Simulation summary

compound, system, functional, calculated E_g (direct) [eV]
Rb2NiH4, "(100) thin film, about 9 Å thick, orientation given in the ordered crystal's axes, with chlorine in place of the outermost hydrogen", HSE06, 2.887